compound & space group & system & method & remark & result \\
\hline
h-BN & P63/mmc & Si on B's site next to a vacancy of B, at the measured lattice, charge -3, spin 1/2, about C1 symmetry, nucleus: N with 2 B at 1.43 Å and 1 Si at 1.80 Å, 1.8 Å from the atom with the most spin & HSE06 hybrid DFT & - & principal ¹⁴N hyperfine value (smallest in size) 19.2 MHz; principal ¹⁴N hyperfine value (middle in size) 19.3 MHz; principal ¹⁴N hyperfine value (largest in size) 26.6 MHz; core-polarization part of the isotropic ¹⁴N hyperfine coupling -1.79 MHz \\
amorphous InGaZnO4 (cooled at 3 K/ps) & - & O atom (neighbours Ga at 1.86 Å (which has 4 O), Ga at 1.86 Å (5 O), Zn at 1.93 Å (4 O)), defect-free, quenched sample 6 & LAK ΔSCF on r²SCAN geometries & not checked against measurements; a learned potential made the glass & core-level O 1s binding-energy shift (relative to its element's mean in the defect-free film) 0.14 eV \\
a-InGaZnO (In:Ga:Zn = 2:3:1) & - & O atom (neighbours Ga at 1.80 Å (which has 4 O), Ga at 1.85 Å (4 O), In at 2.28 Å (5 O); 3.38 Å from the defect) at an O vacancy (charge +2; the missing O was bonded to 1 In and 2 Ga; nearest metals Ga at 2.4 Å, In at 2.5 Å, Ga at 3.4 Å, In at 3.4 Å and Ga at 3.4 Å) & r²SCAN ΔSCF & not checked against measurements; a learned potential made the glass; includes a lasting rearrangement of the glass; without the cell's charged background, about 0.2 eV higher per unit of positive charge & core-level O 1s binding-energy shift (relative to its element's mean in the defect-free film) -0.14 eV \\
amorphous In-Zn oxide (In:Zn = 1:1) & - & O atom (neighbours In at 2.07 Å (which has 4 O), In at 2.08 Å (5 O), In at 2.14 Å (6 O), In at 2.43 Å (6 O); 2.52 Å from the defect) at an O vacancy holding two H (charge 0; as two H on metals; the missing O was bonded to 2 In and 2 Zn; nearest metals Zn at 2.0 Å, In at 2.1 Å, Zn at 2.5 Å, In at 2.7 Å and In at 3.4 Å) & HSE06 on r²SCAN geometries & such values missed their lab check; a learned potential made the glass; the structure isn't a minimum in HSE06; the sign means little, as η is near 1 & quadrupole coupling C_Q of ¹⁷O -2.06 MHz; field-gradient asymmetry η 0.92 \\
Ru diffusion along the Cu(111)/Ti-terminated TiN(111) coincidence interface & - & commensurate 4:3 interface supercell, rotated 30°, TiN strained -2.4%/-2.4% & RPBE & the same calculation in r2SCAN missed its lab check; an idealized interface & activation energy including any defect formation (along [-101]) 1.59 eV; activation energy including any defect formation (along [1-21]) 1.59 eV \\
H$_3$O⁺-assisted cleavage of the Si–N bond by HF in water for the SiF$_3$-NHBH$_2$ cluster model of SiBN & - & 3 extra explicit H2O, [preassociated etchant] = 1 M, associative mechanism & r²SCAN-D4/SMD//B3LYP-D4 & this method missed its lab check; the change with temperature is unreliable; ωB97M-V's Si-N barriers are far below those from measured etch rates & log10 of the Eyring rate per bond in s⁻¹ (80 °C, 1 mol/L of preassociated etchant) 3.4 \\
a-InGaZnO (In:Ga:Zn = 4:1:1) & - & O atom (neighbours In at 2.14 Å (which has 5 O), In at 2.20 Å (6 O), In at 2.26 Å (6 O), In at 2.27 Å (5 O); 3.6 Å from the defect) at an O vacancy (charge +2; the missing O was bonded to 3 In; nearest metals In at 2.3 Å, In at 2.4 Å, In at 2.8 Å, In at 3.6 Å and In at 3.6 Å), broadened by 1 eV, energy scale aligned to the experimental peak of ZnO & LAK with a full core hole on r²SCAN geometries & not checked against measurements; a learned potential made the glass; includes a lasting rearrangement of the glass & peak cross-section of the O K-edge absorption (1st of 2 peaks) 0.87 Mb; peak cross-section of the O K-edge absorption (2nd of 2 peaks) 0.81 Mb \\
amorphous Ru36Si24N40 & - & melt-quenched, atoms at rest & LDA + Kubo-Greenwood on PBEsol geometries & the same calculation in r2SCAN missed its lab check on glasses; the true value may be far higher, owing to localization; glasses richer in Si come out far too low; some light atoms bonded to each other; its elements have begun to separate, so it may depend on the cell's size; quenched so fast that a real film may be bonded otherwise; not fully relaxed; a learned potential made the glass & residual resistivity 380 μΩ cm \\